According to r2SCAN, Sn₂TaSe₂ (space group Fmm2, no. 42) has a 633 nm reflectivity contrast between light polarizations of 27 points.
According to r2SCAN, Ca₄ZrN₃ (space group R-3m, no. 166) has a 633 nm reflectivity contrast between light polarizations of 20 points, an avg. imaginary dielectric constant from band-to-band transitions (800–2500 nm) of 7.7, a spectrally averaged (700–1350 nm) volume-normalised absorption of a small nanosphere in water of 21.9 μm² per μm³ and a spectrally averaged (400–700 nm) volume-normalised absorption of a small nanosphere in water of 13.9 μm² per μm³.
At the r2SCAN level, NaZn₂O₂ (space group I4/mmm, no. 139) shows a 633 nm reflectivity contrast between light polarizations of 19 points, an avg. imaginary dielectric constant from band-to-band transitions (800–2500 nm) of 2.8, a spectrally averaged (700–1350 nm) volume-normalised absorption of a small nanosphere in water of 54.9 μm² per μm³ and a spectrally averaged (400–700 nm) volume-normalised absorption of a small nanosphere in water of 8.5 μm² per μm³.
At the r2SCAN level, LiHf₂ZrN₄ (space group P4/mmm, no. 123) shows a 633 nm reflectivity contrast between light polarizations of 0 points, an avg. imaginary dielectric constant from band-to-band transitions (800–2500 nm) of 0.1, a spectrally averaged (700–1350 nm) volume-normalised absorption of a small nanosphere in water of 32.4 μm² per μm³ and a spectrally averaged (400–700 nm) volume-normalised absorption of a small nanosphere in water of 5.9 μm² per μm³.
According to r2SCAN, Zr₄S₅ (space group C2/m, no. 12) has a 633 nm reflectivity contrast between light polarizations of 4 points, an avg. imaginary dielectric constant from band-to-band transitions (800–2500 nm) of 23.9, a spectrally averaged (700–1350 nm) volume-normalised absorption of a small nanosphere in water of 3.4 μm² per μm³ and a spectrally averaged (400–700 nm) volume-normalised absorption of a small nanosphere in water of 31.2 μm² per μm³.
According to r2SCAN, SrHf₂N₃ (space group P-3m1, no. 164) has a 633 nm reflectivity contrast between light polarizations of 40 points, an avg. imaginary dielectric constant from band-to-band transitions (800–2500 nm) of 5.1, a spectrally averaged (700–1350 nm) volume-normalised absorption of a small nanosphere in water of 30.5 μm² per μm³ and a spectrally averaged (400–700 nm) volume-normalised absorption of a small nanosphere in water of 11.7 μm² per μm³.
At the r2SCAN level, NbS₄ (space group P4/mcc, no. 124) shows a 633 nm reflectivity contrast between light polarizations of 18 points, an avg. imaginary dielectric constant from band-to-band transitions (800–2500 nm) of 0.4, a spectrally averaged (700–1350 nm) volume-normalised absorption of a small nanosphere in water of 6.6 μm² per μm³ and a spectrally averaged (400–700 nm) volume-normalised absorption of a small nanosphere in water of 7.0 μm² per μm³.